Computed values

tungsten molybdenum oxide (WMoO₄) (Cmmm, No. 65) by r2SCAN+U -> m(W) 0.55 μ_B, m(Mo) 1.74 μ_B
cesium vanadium sulfide (Cs₂VS₃) (Cmcm, No. 63) by r2SCAN+rVV10 -> m(V) 1.00 μ_B
Mg2VO4 (I41/amd) by r2SCAN+U -> m(V) 0.76 μ_B
Ag2Mg2F7 (Fd-3m) by r2SCAN -> m(Ag) 0.34 μ_B
FeSnRuO6 (P42nm) by r2SCAN+U -> m(Fe) 3.97 μ_B, m(Ru) -1.54 μ_B
B2 CoTi by r2SCAN -> m(Ti) -0.27 μ_B, m(Co) 1.40 μ_B